Simulation summary

Formula	Theory	Remark	Work of separation (WoS) [J m⁻²]
LaRh(001) (Cmcm)/CrN(100) (Fm-3m) interface	r2SCAN+rVV10	this method failed a lab check: work of separation	2.07